VBe12 (I4/mmm); r2SCAN meta-GGA; energy of formation -0.11 eV per atom
CdBeGeSe4 (I-4); r²SCAN+rVV10; net moment 0.00 μB per atom
Y₂Zn₃Sn intermetallic (P3m1, #156); r2SCAN meta-GGA; density 6.38 g/cm³; energy above competing phases 1 meV/atom; cohesive energy 3.23 eV/atom; states at Fermi level 0.16 per eV per atom
Ba₄(O₂)Br₆ (Cmc2₁, #36); r²SCAN+rVV10; volume 32.2 Å³ per atom